{"compound": "Cl-modified W(110) (10.6 Cl nm⁻² added to the bare surface)", "system": "recoil ejection of WCl from the surface, whole WCl group kicked along the outward surface normal, 10 W–W bonds to the surface, group's W atom 2.38 Å below the topmost atom, 0.85 nm² cell, 0 K", "method": "r2SCAN molecular dynamics", "remark": "not checked against measurements", "estimated outward translational kinetic energy of emitted WCl far from the surface, given a recoil of 10.86 eV [eV]": 0.29, "estimated outward translational kinetic energy of emitted WCl far from the surface, given a recoil of 11.46 eV [eV]": 1.57, "estimated outward translational kinetic energy of emitted WCl3 far from the surface, given a recoil of 12.09 eV [eV]": 0.44}